First-principles data

With HSE06 at r2SCAN's lattice, we obtain for a native O interstitial neighboring Si on the Hf site in polar orthorhombic HfO2 [Pca2_1, no. 29] (charge +1, C1 symmetry) a bond length O-O (at the defect) of 1.296 Å and a mean distance from Si to 3 O neighbours (for the defect's Si) of 1.756 Å.

With r2SCAN+rVV10, we obtain for an O atom (in H2IO3Si; bonded to O and Si) of the adsorbed product of the step O-SiH2I* + O3 → O-SiHI(OOOH)* (earlier: SiH2I2 binds at O-H and loses I as HI) on α-cristobalite SiO2(101) with 4.9 Q³ silanols/nm² (coverage 0.61 per nm²) (remark: the product may have lower forms) a bond length O-O of 1.46 Å, a bond length O-Si of 1.66 Å and a height above the adsorbate-free surface's top heavy atom of 2.3 Å.

With RPBE at r2SCAN's lattice, we obtain for a native O interstitial neighboring Y on the Al site in α-Al2O3 [R-3c, no. 167] (charge 0, C1 symmetry) a bond length O-O (at the defect) of 1.432 Å.